Calculated properties

Compound	Functional	Remark	Result
rhombohedral TlBiS₂ (101̄4) with a cubic NaBr (100) overlayer	r²SCAN+rVV10	-	ideal work of separation 0.480 J/m^2; shortest interatomic distance across the interface 2.86 Å; interface dipole 0.0606 eV
film of cubic Au (111) on cubic CaF₂ (111)	r²SCAN+rVV10 with HSE06 band edges	this method failed a lab check: a barrier's change between two metals on one substrate	n-type Schottky barrier height 4.57 eV; p-type Schottky barrier height 4.92 eV
Fm-3m NaCl(100) on I-42d ZnSnP2(100)	r²SCAN+rVV10	-	ideal work of separation 0.212 J/m^2; shortest interatomic distance across the interface 2.91 Å; interface dipole -0.0924 eV
cubic CaF₂ (111)/orthorhombic SiS₂ (100) heterojunction, fit 4	r²SCAN+rVV10 with HSE06 band edges	-	Ev(CaF₂) - Ev(SiS₂) -3.13 eV; Ec(CaF₂) - Ec(SiS₂) 2.48 eV